interstitial O near the interface of SiO2 on the polar faces of 4H-SiC (model 3) (0.7 Å into the amorphous SiO2 from interface 1, the Si face, (0001), of 4H-SiC against SiO2, bonded to 1 C + 1 Si at charge +2, bonded to 2 Si at charge -2, Fermi level at the VBM of 4H-SiC, against O2 molecules) was studied in HISS (remark: one site in one model; a charge may be bound only by the small cell; not checked against measurements), where its defect formation energy in charge state -1 equals 0.29 eV. Within r²SCAN+rVV10, the removal of one surface atom as Mo(g) on initially bare Mo(100), after adsorbing 2.5 Br per nm² (0.79 nm² cell) (remark: not checked against measurements; an upper bound; r2SCAN+rVV10's magnetism here may be an artefact) is found to have a ΔE_removal at the most favorable site found, with any ligands drawn from the surface of 6.49 eV.